antiperovskite tetramanganese nitride by DFT-r2SCAN => Drude plasma frequency 3.24 eV, root mean square (RMS) electron velocity on the Fermi surface 3.36 ×10⁵ m/s, electrical resistivity times electron MFP 16.7 ×10⁻¹⁶ Ω m², spin polarization of the current 14 %